Simulation summary

r²SCAN+rVV10 gives the etch step (*O)2(*S)SiF + H(g) → (*O)2SiHF + *S• (H• breaking the Si-S back bond, from the Si side; S in place of one of the site's O neighbours) on α-cristobalite SiO2(101) slab terminated by 4.9 single Si–OH groups per nm² of surface (simulation box with 1.63 nm² in-plane area) (remark: so low a frequency is only rough) a lower bound on the magnitude of the TS imaginary frequency of 162 cm^-1.